Crystal  Space group  System  Functional  Result
Ga2AlN3  Imm2  -  a calculation of effective masses (r²SCAN on HSE06's structure, without spin-orbit coupling)  density-of-states mass of the electrons 0.23 mₑ; density-of-states mass of the holes 2.04 mₑ; mean hole mass 1.03 mₑ; electrons' least distance to the next band, among the states near their edge 3.05 eV; electron mass in the lightest direction 0.23 mₑ; electron mass in the heaviest direction 0.24 mₑ
CuNiSbS<sub>3</sub>  P2<sub>1</sub>2<sub>1</sub>2<sub>1</sub>, No. 19  temperature: 600, carriers: electrons, doping: 19  DFT-r2SCAN  ratio of the best axis's peak power factor with electrons at 600 K by AMSET to the worst axis's at that doping 3.1; peak figure of merit with electrons at 600 K for an assumed lattice 0.66; electrons' deformation potential 1.6 eV; electronic permittivity, as AMSET was given it 19.6
TaRuSb  F-43m, No. 216  -  DFT-r2SCAN  volume 19.4 Å³/atom
chalcopyrite CaGeN<sub>2</sub>  -  -  r²SCANh  volume 13.1 Å³/atom